First-principles data

Crystal  Space group  System  Theory  Remark  Result
RhNiCuGa  #216  -  HISS  -  density of states N(E) averaged over approximately EF ± 0.2 eV 0.181 states/eV per atom; average vF 8.898 10⁵ m/s
AuAgF6  P312  neutral Ag interstitial, 24-atom cell, from the pure elements  r²SCAN  -  formation energy E_f -0.8 eV
Ti2Nb2In  #12  (010) facet, 11.1 Å film  PET-OMAD-S (machine-learned potential)  -  γ_surf 1.8 J/m^2
CoAu5In4  Cm  (010) surface, 4.4 Å film  r²SCAN  -  density of states N(E) averaged over approximately EF ± 0.2 eV 0.491 states/eV per atom
Nb2RuAl3  #194  (10-10) facet, 13.4 Å film  GGA-PBEsol  -  γ_surf 2.0 J/m^2
Ag2NiGaF8  #65  Cd on the Ag site, 1 in 4  r²SCAN  -  density of states N(E) averaged over approximately EF ± 0.4 eV 0.340 states/eV per atom; degree of spin polarisation around EF 27.74 %; net magnetic moment of the simulation cell (spin only) 3 Bohr magnetons; largest single-site spin moment (m_max) 1.731 Bohr magnetons
La2Ni2GeSi  #99  -  BEEF-vdW  -  density of states N(E) averaged over approximately EF ± 0.4 eV 0.910 states/eV per atom
MgBe2S3  #9  (010) facet, 5.5 Å film  HSE  -  γ_surf 0.6 J/m^2
Mg3Ga  Pm-3m  -  GGA-PBEsol  -  E_f -0.1 eV atom⁻¹
MgScPd6  #123  neutral Pd vacancy (next to 8 Pd and 4 Sc), 32-atom cell, from the pure elements  HSE  doubtful: it includes the strain energy of another functional's geometry  formation energy E_f 1.6 eV
La2Zn4SnGe3  #115  -  rev-vdW-DF2  -  density of states N(E) averaged over approximately EF ± 0.4 eV 0.426 states/eV per atom
NbW2Si6  I4/mmm  (110) surface, 9.1 Å film  TM  -  density of states N(E) averaged over approximately EF ± 0.2 eV 0.551 states/eV per atom
Ta3W2Ru  #123  (110) facet, 4.5 Å film  r²SCAN+SOC  doubtful  density of states N(E) averaged over approximately EF ± 0.2 eV 1.102 states/eV per atom
SrAgIn2  Cmcm  -  optPBE-vdW  -  density of states N(E) averaged over approximately EF ± 0.4 eV 0.407 states/eV per atom
In6AlAs4Sb3  #160  neutral In vacancy (site 1 of 6), 42-atom cell  r²SCAN+D3(BJ)-ATM  doubtful: the moment doesn't fit the electron count, so bands are partly filled on this k-mesh  net magnetic moment of the simulation cell (spin only) 0.778 Bohr magnetons; largest single-site spin moment (m_max) 0.231 Bohr magnetons
Mg4HgSeTe4  #44  -  DFT-LDA  -  calculated energy band gap 1.2 eV
Hf4PdCu  #65  Fe on the Cu site, 1 in 6  r²SCAN+rVV10  doubtful: it includes the strain energy of another functional's geometry  ΔE_sub 0.8 eV
Rb2AsOF5  I4mm  (100) surface, 8.9 Å film  N12  -  electron affinity 2.7 eV
GaAlSe3  #36  2D form, 1 layer  TASK  -  calculated Eg^dir 3.386 eV
Y3CBi  #127  -  PET-OMat-S (machine-learned potential)  -  mean atomic volume 24 Å^3/atom
MgAgBi  #216  (110) facet, 16.4 Å film  r²SCAN+SOC  -  work function φ 4.0 eV
TiP2O6F2  #164  2D form, 3 layers  HISS  -  electron affinity 4.9 eV
Ti4IrCu  -  (110) surface slab, about 8 Å thick  HISS  -  calculated energy band gap 0.0 eV
CsRbCd2P2  P-3m1  neutral Cs-on-Rb antisite, 24-atom cell, from the pure elements  r²SCAN  -  formation energy E_f 0.1 eV